Simulation summary

[HSE06 hybrid DFT] Fe3Ge2V2 (R3m, No. 160), (01-12) surface, 2 V termination above 2 Fe, from the bulk band edges: ionization potential = 4.2 eV